DFT results

| formula | system | functional | remark | monolayer thickness (from the uncoated surface's top atom to the molecules', not counting H) [Å] |
|---|---|---|---|---|
| (110) face of bare molybdenum | ordered monolayer of the phosphonic acid C11H25O3P (R-PO(OH)2 → RPO3H* + ½ H2, R = undecyl), molecules packed at 4.09 per nm², 2 to a cell | rev-vdW-DF2 | this kind of calculation missed its lab check | 13.6 |
| (111) face of bare copper | ordered monolayer of the carboxylic acid C7H5F9O2 (R-COOH → RCOO* + ½ H2, R = 1H,1H,2H,2H-perfluorohexyl), molecules packed at 2.6 per nm², 1 to a cell | rev-vdW-DF2 | this kind of calculation missed its lab check | 9.0 |
| pristine (101) face of TiO2 in the anatase structure | ordered monolayer of the alcohol C12H26O (R-OH → RO* + H*, R = dodecyl, H* on a surface anion), molecules packed at 5.17 per nm², 2 to a cell | rev-vdW-DF2 | this kind of calculation missed its lab check; protons moved, so the layer isn't quite the equation's product | 14.7 |
| clean α-Al2O3(0001) surface | ordered monolayer of the alcohol C10H5F17O (R-OH → RO* + H*, R = 1H,1H,2H,2H-perfluorodecyl, H* on a surface anion), molecules packed at 2.56 per nm², 1 to a cell | rev-vdW-DF2 | this kind of calculation missed its lab check | 10.1 |
| α-cristobalite SiO2(101) with 4.9 single silanols per nm² | ordered monolayer of the aminosilane C8H21NSi (O-H* + R-SiMe2(NMe2) → O-SiMe2R* + HNMe2, R = butyl), 2.45 molecules per nm², 2 per cell | rev-vdW-DF2 | this kind of calculation missed its lab check | 4.7 |
| (0001) face of bare cobalt | ordered monolayer of the carboxylic acid C13H26O2 (R-COOH → RCOO* + ½ H2, R = dodecyl), molecules packed at 3.81 per nm², 1 to a cell | rev-vdW-DF2 | this kind of calculation missed its lab check | 13.4 |
| (110) face of bare tungsten | ordered monolayer of the thiol C8H18S (R-SH → RS* + ½ H2, R = octyl), molecules packed at 4.72 per nm², 1 to a cell | rev-vdW-DF2 | this kind of calculation missed its lab check | 10.7 |
| 4H-SiC(0001), with one OH on each top Si atom | ordered monolayer of the aminosilane C22H49NSi (O-H* + R-SiMe2(NMe2) → O-SiMe2R* + HNMe2, R = octadecyl), molecules packed at 2.44 per nm², 1 to a cell | rev-vdW-DF2 | this kind of calculation missed its lab check; on the hexagonally stacked one of this polytype's two terraces | 13.1 |
| (111) face of bare rhodium | ordered monolayer of the phosphonic acid C12H27O3P (R-PO(OH)2 → RPO3H* + ½ H2, R = dodecyl), molecules packed at 4.6 per nm², 2 to a cell | rev-vdW-DF2 | this kind of calculation missed its lab check | 16.1 |
| β-Si3N4(0001) surface bearing 6.0 OH and 6.0 NH per square nanometer | ordered monolayer of the silanetriol C10H7F17O3Si (O-H* + R-Si(OH)3 → O-Si(OH)2R* + H2O, R = 1H,1H,2H,2H-perfluorodecyl), molecules packed at 2 per nm², 1 to a cell | rev-vdW-DF2 | this kind of calculation missed its lab check; the silanes aren't cross-linked | 9.4 |
| clean monoclinic HfO2(-111) | ordered monolayer of the sulfonic acid C6H6O3S (R-SO3H → RSO3* + H*, R = phenyl, H* on a surface anion), molecules packed at 4.58 per nm², 2 to a cell | rev-vdW-DF2 | this kind of calculation missed its lab check | 6.1 |
| adsorbate-free TiN(100) | ordered monolayer of the phosphonic acid C4H11O3P (R-PO(OH)2 → RPO3H* + ½ H2, R = butyl), molecules packed at 3.2 per nm², 2 to a cell | rev-vdW-DF2 | this kind of calculation missed its lab check | 5.8 |
| bare wurtzite ZnO(10-10) | ordered monolayer of the thiol C4H10S (R-SH → RS* + H*, R = butyl, H* on a surface anion), 2.98 molecules per nm², 1 per cell | rev-vdW-DF2 | this kind of calculation missed its lab check | 3.4 |
| bare monoclinic WO3(001) | ordered monolayer of the amine C10H6F17N (R-NH2 → RNH2*, R = 1H,1H,2H,2H-perfluorodecyl), 1.84 molecules per nm², 1 per cell | rev-vdW-DF2 | this kind of calculation missed its lab check | 7.4 |
| (100)-oriented silicon (2x1 reconstruction, each dimer atom passivated by one hydrogen atom) | ordered monolayer of the alkene C13H27N (Si-H* + R-CH=CH2 → Si-CH2CH2R*, R = 11-aminoundecyl), molecules packed at 3.38 per nm², 2 to a cell | rev-vdW-DF2 | this kind of calculation missed its lab check | 10.7 |
| bare Ta(110) | ordered monolayer of the phosphonic acid C8H19O3P (R-PO(OH)2 → RPO3H* + ½ H2, R = octyl), 4.35 molecules per nm², 1 per cell | rev-vdW-DF2 | this kind of calculation missed its lab check | 11.7 |